{"formula": "pristine am-InGaZnO4 surface", "case": "O atom (bonded to Ru, and to In of the surface) of intact adsorbed RuO4, adsorbate coverage of 0.86 per nm²", "xc": "PBEsol ΔSCF on r2SCAN+rVV10 geometries", "remark": "not checked against measurements; one small patch, and a learned potential made the glass; less sure, as electrons probably drifted into a level that the hole pulls down", "ΔBE(O 1s) vs. O bonded to Ru in RuO4(g) [eV]": -3.02}
{"formula": "Ru(0001), with a full layer of H in fcc hollows", "case": "O atom (in C4H10AlO; bonded to C and Al, and to Ru of the surface) of reacted AlMe2(OiPr) (split into C4H10AlO (on Ru) and CH4 (with H from the slab, with no bond to the surface)), coverage 0.99 per nm²", "xc": "RPBE ΔSCF on r2SCAN+rVV10 geometries", "remark": "not checked against measurements; other products may be lower", "core-level O 1s binding-energy shift (relative to O bonded to C and Al in gaseous AlMe2(OiPr), after adding the adsorbate-free surface's work function) [eV]": -1.14}
{"formula": "amorphous oxide of In and Zn in the atomic ratio 1:2", "case": "O atom (neighbours In at 2.09 Å (which has 5 O), In at 2.13 Å (6 O), In at 2.27 Å (6 O), Zn at 2.30 Å (5 O)), defect-free quenched configuration #2", "xc": "r2SCAN ΔSCF", "remark": "not checked against measurements; a learned potential made the glass", "O 1s XPS binding energy shift vs. the mean over O atoms in the defect-free film [eV]": -0.03}
{"formula": "bare Mo(110) slab", "case": "O atom (bonded to N, and to 2 Mo of the surface) of intact adsorbed NO, adsorbate coverage of 0.89 per nm²", "xc": "RPBE ΔSCF on r2SCAN+rVV10 geometries", "remark": "not checked against measurements", "shift in O 1s core ionisation energy (binding energy plus adsorbate-free surface work function) relative to oxygen attached to 2 H in H2O gas [eV]": -4.08}
{"formula": "bare Cu(111)", "case": "O atom (in ClMoO2; bonded to Mo, and to Cu of the surface; one of 2 alike) of the adsorbed product of the step MoO2Cl2 → MoO2Cl* + Cl*, coverage 1.14 per nm²", "xc": "r2SCAN ΔSCF on r2SCAN+rVV10 geometries", "remark": "not checked against measurements; the product may have lower forms", "O 1s binding energy plus the adsorbate-free surface's work function minus the 1s binding energy of O bonded to Mo in gaseous MoO2Cl2 [eV]": -3.49, "initial-state component of the O 1s binding energy shift with respect to O bound to Mo in gaseous MoO2Cl2, vacuum-referenced by adding the adsorbate-free surface's work function [eV]": -0.40, "O 1s core-level shift minus its initial-state part, both relative to O bonded to Mo in gas-phase MoO2Cl2 and with the adsorbate-free surface work function added [eV]": -3.09}
{"formula": "monoclinic HfO2(010) between TiN(001) electrodes", "case": "O atom (bonded to 3 Hf at 2.01 to 2.25 Å; 2.8 Å from the defect's centre; 3.0 Å into the monoclinic HfO2(010) from the electrode's outer plane) at a Ti vacancy (in the electrode's outer plane) in a stack", "xc": "LAK ΔSCF on r2SCAN geometries", "remark": "atoms' shifts narrowly missed their lab check; one small model of the interface; the stack has a lower, rebuilt form", "O 1s CLS vs. the same atom with the defect absent [eV]": -0.08}
{"formula": "Al2O3 on In-terminated InAs(001)", "case": "O atom (bonded to 4 Al at 1.78 to 2.28 Å; 3.1 Å into the amorphous Al2O3 from the interface) in a stack", "xc": "HSE06 ΔSCF", "remark": "atoms' shifts narrowly missed their lab check; one small model of the interface", "O 1s chemical shift from the average binding energy in the bulk-like region of the amorphous Al2O3 [eV]": -0.55}
{"formula": "bixbyite In2O3", "sg": "Ia-3", "case": "C on O's site next to a vacancy of O, charge 0, atom: O with 4 In at 2.14 to 2.28 Å, 2.6 Å from the defect", "xc": "HSE06 ΔSCF on r2SCAN geometries", "remark": "such values missed their lab check", "O 1s core-level shift relative to the perfect crystal [eV]": 0.55}
{"formula": "alpha-quartz SiO2", "sg": "#154", "case": "interstitial H atom neighboring an interstitial H atom, charge 0, atom: O with 2 Si at 1.60 to 1.62 Å, 2.2 Å from the defect", "xc": "r2SCAN ΔSCF", "remark": "such values missed their lab check", "O 1s core-level shift relative to the perfect crystal [eV]": -0.10, "initial-state component of the oxygen 1s XPS chemical shift, referenced to the defect-free host [eV]": -0.08, "core-hole screening component of the oxygen 1s XPS chemical shift vs. the defect-free crystal [eV]": -0.02}
{"formula": "SiO2 on polar 4H-SiC surfaces", "case": "O atom (bonded to 2 Si at 1.65 to 1.66 Å with an angle of 121°; 2.8 Å from the defect's centre; 1.0 Å into the amorphous SiO2 from the interface at the Si face (0001) of 4H-SiC) at an O dangling bond (backed by one Si) with F in place of the O (charge 0; 3.3 Å into the amorphous SiO2 from the interface at the Si face (0001) of 4H-SiC) in a stack", "xc": "r2SCAN ΔSCF on HSE06 geometries", "remark": "atoms' shifts narrowly missed their lab check; one small model of the interface", "O 1s XPS peak shift toward higher binding energy from the average position inside the amorphous SiO2 before the defect is introduced [eV]": -0.80}
{"formula": "In-Ga-Zn oxide (amorphous, 4:2:3 metal atomic ratio)", "case": "O atom (neighbours Zn at 1.99 Å (which has 4 O), In at 2.07 Å (4 O), In at 2.10 Å (6 O), Zn at 2.47 Å (4 O); 2.62 Å from the defect) at interstitial H (charge -1; as H on metal; nearest metals Zn at 1.7 Å, In at 2.0 Å, Zn at 2.4 Å, Ga at 3.2 Å and In at 3.2 Å)", "xc": "LAK ΔSCF on r2SCAN geometries", "remark": "not checked against measurements; a learned potential made the glass; usually not the lowest form at this charge; without the cell's charged background, about 0.2 eV higher per unit of positive charge", "O 1s XPS binding energy shift vs. the mean over O atoms in the defect-free film [eV]": -0.46}
{"formula": "amorphous In-Ga-Zn oxide (In:Ga:Zn = 1:3:2)", "case": "O atom (neighbours Ga at 1.91 Å (which has 4 O), In at 2.14 Å (5 O), In at 2.14 Å (5 O), Zn at 2.43 Å (4 O); 2.69 Å from the defect) at an O vacancy holding one H (charge -1; as H on metal; the missing O was bonded to 1 In and 2 Ga; nearest metals Ga at 1.5 Å, Ga at 1.7 Å, In at 2.7 Å, Zn at 3.1 Å and In at 3.5 Å)", "xc": "HSE06 ΔSCF on r2SCAN geometries", "remark": "not checked against measurements; a learned potential made the glass; metals trap two of the electrons, and in HSE06 such forms are almost never as stable as charge +1; without the cell's charged background, about 0.2 eV higher per unit of positive charge", "O 1s XPS binding energy shift vs. the mean over O atoms in the defect-free film [eV]": -0.64}
{"formula": "amorphous oxide of In and Zn in the atomic ratio 1:1", "case": "O atom (neighbours Zn at 1.87 Å (which has 4 O), Zn at 1.91 Å (4 O), In at 2.00 Å (5 O)), defect-free quenched configuration #1", "xc": "LAK ΔSCF on r2SCAN geometries", "remark": "not checked against measurements; a learned potential made the glass", "O 1s XPS binding energy shift vs. the mean over O atoms in the defect-free film [eV]": -0.17}
{"formula": "alpha-Al2O3", "sg": "#167", "case": "substitutional La on the Al site neighboring an O-site vacancy, charge 0, atom: O with 3 Al at 1.83 to 1.92 Å and 1 La at 2.58 Å, 2.6 Å from the defect", "xc": "HSE06 ΔSCF on r2SCAN geometries", "remark": "such values missed their lab check", "O 1s core-level shift relative to the perfect crystal [eV]": -0.67}
{"formula": "SiO2 on (001)-oriented Si0.75Ge0.25 strained to match the silicon lattice", "case": "O atom (bonded to 2 Si at 1.61 Å with an angle of 158°; 3.4 Å from the defect's centre; 2.2 Å into the amorphous SiO2 from the interface) at interstitial H (charge +1; 4.5 Å into the amorphous SiO2 from the interface) in a stack", "xc": "PBEsol ΔSCF on HSE06 geometries", "remark": "atoms' shifts narrowly missed their lab check; one small model of the interface; the alloy is an ordered stand-in", "O 1s XPS peak shift toward higher binding energy from the average position inside the amorphous SiO2 before the defect is introduced [eV]": 0.46, "initial-state contribution to the O 1s core-level shift relative to the mean line position inside defect-free amorphous SiO2 [eV]": 0.72, "final-state contribution to the O 1s core-level shift relative to the mean line inside defect-free amorphous SiO2 [eV]": -0.26}
{"formula": "film of ZrO2 on SiO2-covered Si(001)", "case": "O atom (bonded to 3 Zr at 1.95 to 2.26 Å; 0.1 Å into the amorphous SiO2 from the SiO2/ZrO2 interface nearest the channel's lower face) in a stack", "xc": "PBEsol ΔSCF on HSE06 geometries", "remark": "atoms' shifts narrowly missed their lab check; one small model of the interface; a final state kept from drawing electrons into an empty level", "O 1s CLS (ref. mean BE inside a-SiO2 on the upper channel surface) [eV]": -1.19, "initial-state O 1s CLS vs. the mean line inside a-SiO2 on the upper channel face [eV]": 0.02, "final-state term of ΔBE(O 1s) vs. avg. BE inside a-SiO2 on the channel's top side [eV]": -1.21}
{"formula": "bare monoclinic HfO2(-111)", "case": "O atom (bonded to H and C, and to Hf of the surface) of intact adsorbed acetic acid, coverage 0.76 per nm²", "xc": "r2SCAN ΔSCF on r2SCAN+rVV10 geometries", "remark": "not checked against measurements; at best metastable, as a reacted form is lower", "O 1s BE shift (ref. O bound to H and C in AcOH gas) [eV]": -2.05, "initial-state part of the O 1s shift (relative to O bonded to H and C in gaseous AcOH) [eV]": 0.06, "final-state (screening) part of the O 1s shift (relative to O bonded to H and C in gaseous AcOH) [eV]": -2.11}
{"formula": "model 2 of the SiO2/Si(001) interface", "case": "O atom (bonded to 2 Si at 1.59 to 1.60 Å with an angle of 168°; 1.5 Å from the defect's centre; 0.3 Å into the amorphous SiO2 from the interface) at a regular Si-Si bond with added H and Cl (charge 0; 1.0 Å into the Si from the interface) in a stack", "xc": "PBEsol ΔSCF on HSE06 geometries", "remark": "atoms' shifts narrowly missed their lab check; one small model of the interface", "O 1s CLS vs. the same atom with the defect absent [eV]": 0.42, "initial-state term of ΔEB(O 1s) relative to the same atom in the defect-free model [eV]": 0.33, "core-hole screening contribution to the O 1s shift with respect to the same atom in the absence of the defect [eV]": 0.09}
{"formula": "C-type Y2O3", "case": "interstitial H atom neighboring an O interstitial, charge +1, atom: O with 1 O at 1.48 Å and 3 Y at 2.21 to 2.35 Å, bonded to the defect's own O", "xc": "r2SCAN ΔSCF", "remark": "such values missed their lab check", "O 1s core-level shift relative to the perfect crystal [eV]": 3.05, "initial-state component of the oxygen 1s XPS chemical shift, referenced to the defect-free host [eV]": 2.90, "core-hole screening component of the oxygen 1s XPS chemical shift vs. the defect-free crystal [eV]": 0.15}
{"formula": "hydroxylated (010) surface of β-Ga2O3 with OH densities of 5.8 nm⁻² (terminal) and 5.8 nm⁻² (bridging)", "case": "O atom (in ClMoO2; bonded to Mo) of the adsorbed product of the step O-H* + MoO2Cl2 → O-MoO2Cl* + HCl, adsorbate coverage of 0.73 per nm²", "xc": "HSE06 ΔSCF on r2SCAN+rVV10 geometries", "remark": "not checked against measurements; the product may have lower forms", "ΔBE(O 1s) vs. O bonded to Mo in MoO2Cl2(g) [eV]": -2.14}
{"formula": "amorphous In-Ga-Zn oxide (In:Ga:Zn = 1:1:2)", "case": "O atom (neighbours Ga at 1.83 Å (which has 4 O), Zn at 2.16 Å (5 O), Zn at 2.18 Å (5 O), In at 2.19 Å (5 O); 3.35 Å from the defect) at an O vacancy (charge +2; the missing O was bonded to 2 In and 2 Zn; nearest metals Zn at 1.7 Å, In at 2.6 Å, Ga at 3.0 Å, Zn at 3.1 Å and Zn at 3.2 Å)", "xc": "r2SCAN ΔSCF", "remark": "not checked against measurements; a learned potential made the glass; includes a lasting rearrangement of the glass; without the cell's charged background, about 0.2 eV higher per unit of positive charge", "O 1s XPS binding energy shift vs. the mean over O atoms in the defect-free film [eV]": 0.54}
{"formula": "In-Ga-Zn oxide (amorphous, 1:3:6 metal atomic ratio)", "case": "O atom (of a hydroxyl; neighbours Zn at 1.99 Å (which has 5 O), Zn at 2.00 Å (5 O), Ga at 2.21 Å (5 O); H at 0.989 Å; 0.99 Å from the defect) at interstitial H (charge -1; as a hydroxyl; nearest metals Zn at 2.4 Å, Zn at 2.4 Å, Zn at 2.6 Å, Ga at 2.7 Å and Ga at 2.8 Å)", "xc": "r2SCAN ΔSCF", "remark": "a learned potential made the glass; metals trap two of the electrons, and in HSE06 such forms are almost never as stable as charge +1; includes a lasting rearrangement of the glass; without the cell's charged background, about 0.2 eV higher per unit of positive charge", "O 1s XPS binding energy shift vs. the mean over O atoms in the defect-free film [eV]": 0.47}
{"formula": "amorphous In-Ga-Zn oxide (In:Ga:Zn = 2:1:1)", "case": "O atom (neighbours Zn at 1.99 Å (which has 4 O), In at 2.06 Å (5 O), In at 2.18 Å (6 O); 2.84 Å from the defect) at an O vacancy holding one H (charge -1; as H on metal; the missing O was bonded to 2 In and 2 Zn; nearest metals Zn at 1.5 Å, In at 2.1 Å, In at 2.2 Å, Zn at 2.4 Å and In at 3.4 Å)", "xc": "LAK ΔSCF on r2SCAN geometries", "remark": "not checked against measurements; a learned potential made the glass; it may ionize in a larger cell; metals trap two of the electrons, and in HSE06 such forms are almost never as stable as charge +1; without the cell's charged background, about 0.2 eV higher per unit of positive charge", "O 1s XPS binding energy shift vs. the mean over O atoms in the defect-free film [eV]": -0.89}
{"formula": "amorphous Al2O3/amorphous InGaZn4O7 heterostructure", "case": "O atom (bonded to 1 H at 0.96 Å, 2 Zn at 1.96 to 2.09 Å and 1 In at 2.22 Å; bonded to the added H; 2.9 Å into the amorphous InGaZn4O7 from the interface) at Si on Zn's site with added H (charge +3; 2.3 Å into the amorphous InGaZn4O7 from the interface) in a stack", "xc": "r2SCAN ΔSCF on HSE06 geometries", "remark": "atoms' shifts narrowly missed their lab check; one small model of the interface; includes a wider rearrangement of the stack", "O 1s CLS vs. the same atom with the defect absent [eV]": 2.76}
{"formula": "amorphous oxide of In and Zn in the atomic ratio 1:3", "case": "O atom (neighbours Zn at 1.93 Å (which has 4 O), Zn at 1.94 Å (4 O), Zn at 1.97 Å (4 O), Zn at 1.97 Å (4 O); 2.82 Å from the defect) at an O vacancy (charge 0; the missing O was bonded to 1 In and 3 Zn; nearest metals Zn at 1.7 Å, In at 1.9 Å, Zn at 2.1 Å, Zn at 2.4 Å and Zn at 3.2 Å)", "xc": "r2SCAN ΔSCF", "remark": "not checked against measurements; a learned potential made the glass; it may ionize in a larger cell", "O 1s XPS binding energy shift vs. the mean over O atoms in the defect-free film [eV]": 0.12}
{"formula": "amorphous oxide of Ga and Zn in the atomic ratio 1:5", "case": "O atom (of those within 4 Å) whose 1s level changes most at an O vacancy (charge +2)", "xc": "LAK ΔSCF on r2SCAN geometries", "remark": "not checked against measurements; a learned potential made the glass; without the cell's charged background, about 0.2 eV higher per unit of positive charge; some sites include a lasting rearrangement of the glass", "O 1s ⟨ΔEb⟩ over 8 sites (zero at the mean O binding energy of the film without defects) [eV]": 0.46, "O 1s chemical shift with respect to the average O 1s binding energy in the defect-free film, lowest of 8 sites [eV]": -0.86, "highest of 8 site-resolved oxygen 1s binding-energy shifts, with the oxygen mean in the defect-free film taken as zero [eV]": 1.29}
{"formula": "amorphous Al2O3/amorphous In3GaZn2O8 heterostructure", "case": "O atom (bonded to 2 Zn at 1.94 to 2.11 Å and 2 In at 2.17 to 2.20 Å; 7.0 Å into the amorphous In3GaZn2O8 from the interface) in a stack", "xc": "HSE06 ΔSCF", "remark": "atoms' shifts narrowly missed their lab check; one small model of the interface", "O 1s chemical shift from the average binding energy in the bulk-like region of the amorphous In3GaZn2O8 [eV]": -0.17}
{"formula": "metal-insulator-metal stack (amorphous HfO2, Ti3AlC(001) electrodes)", "case": "O atom (bonded to 1 Al at 1.82 Å, 2 Ti at 1.99 to 2.23 Å and 1 Hf at 2.08 Å; 1.0 Å outside the electrode's outer plane) in a stack", "xc": "r2SCAN ΔSCF", "remark": "atoms' shifts narrowly missed their lab check; one small model of the interface; the stack's own moments are left out; the shift's zero is unsure by a few tenths of an eV", "O 1s peak shift toward higher binding energy from the average position in a-HfO2 at 3 to 5.5 Å from the metal surface [eV]": -0.35}
{"formula": "amorphous oxide of In and Ga in the atomic ratio 1:5", "case": "O atom (neighbours Ga at 1.80 Å (which has 4 O), Ga at 1.91 Å (6 O), Ga at 1.94 Å (6 O)), defect-free quenched configuration #2", "xc": "LAK ΔSCF on r2SCAN geometries", "remark": "not checked against measurements; a learned potential made the glass", "O 1s XPS binding energy shift vs. the mean over O atoms in the defect-free film [eV]": -0.37}
{"formula": "amorphous Al2O3 on β-Ga2O3(-201)", "case": "O atom (bonded to 2 Al at 1.94 to 2.06 Å and 2 Ga at 1.94 to 2.02 Å; 0.7 Å into the amorphous Al2O3 from the interface) in a stack", "xc": "HSE06 ΔSCF", "remark": "atoms' shifts narrowly missed their lab check; one small model of the interface; the glass has partly ordered; includes this model's interface dipole", "O 1s BE shift vs. the mean BE inside β-Ga2O3 [eV]": 0.05}
{"formula": "(2×2) phase of fcc-site O on Ir(111) at 1/4 ML coverage", "case": "O atom (bonded to N) of intact adsorbed N2O, adsorbate coverage of 0.98 per nm²", "xc": "r2SCAN ΔSCF on r2SCAN+rVV10 geometries", "remark": "not checked against measurements; at best metastable, as a reacted form is lower", "O 1s binding energy plus the adsorbate-free surface's work function minus the 1s binding energy of O bonded to N in gaseous N2O [eV]": -2.69, "initial-state component of the O 1s binding energy shift with respect to O bound to N in gaseous N2O, vacuum-referenced by adding the adsorbate-free surface's work function [eV]": 0.99, "O 1s core-level shift minus its initial-state part, both relative to O bonded to N in gas-phase N2O and with the adsorbate-free surface work function added [eV]": -3.68}
{"formula": "In-Ga-Zn oxide (amorphous, 5:1:3 metal atomic ratio)", "case": "O atom (neighbours In at 2.07 Å (which has 5 O), In at 2.09 Å (6 O), In at 2.20 Å (6 O); 3.6 Å from the defect) at an O vacancy (charge 0; the missing O was bonded to 2 In, 1 Ga and 1 Zn; nearest metals In at 1.6 Å, In at 2.0 Å, Zn at 2.5 Å, Ga at 2.8 Å and Zn at 3.6 Å)", "xc": "LAK ΔSCF on r2SCAN geometries", "remark": "not checked against measurements; a learned potential made the glass", "O 1s XPS binding energy shift vs. the mean over O atoms in the defect-free film [eV]": -0.38}